DFT results

HSE06 on r2SCAN geometries predicts that ZnO (P63mc) with Sb on 2.78% of the Zn sites (1.2×10²¹ cm⁻³) (periodic array of neutral dopants, at the undoped r2SCAN lattice, site symmetry 3m, no spin-orbit coupling) (remark: not checked against measurements; another form is close in energy, and other methods may prefer it) has a mean energy of the second-lowest Sb p level in the conduction band (above the valence band edge) of 5.55 eV, a bottom of the second-lowest Sb p level in the conduction band (above the valence band edge) of 5.51 eV, a top of the second-lowest Sb p level in the conduction band (above the valence band edge) of 5.56 eV, a filling of the second-lowest Sb p level in the conduction band of 0.0 % and a share on Sb of the second-lowest Sb p level in the conduction band of 28 %.